First-principles data

When Sr2PdCu (R3m) is calculated with CHGNet 0.3.0 (machine-learned potential) (remark: without LO-TO splitting), the top optical phonon is 139 cm-1.